Formula & Space group & Case & lab value & Theory & Remark & Result \\
\hline
rock-salt LaAs & Fm-3m & - & a = 6.137 Å (NaCl type) & GGA-PBEsol & - & lattice constant a 6.110 Å; density 6.226 g/cm³; mean distance to the nearest neighbour 3.055 Å; shortest distance between two atoms 3.055 Å \\
PdNiGe2 (palladium nickel germanide) & Pmn2_1 & (100) surface, t_film = 7.1 Å & - & RPBE & doubtful: it includes the strain energy of another functional's geometry & surface energy 1.03 J/m2 \\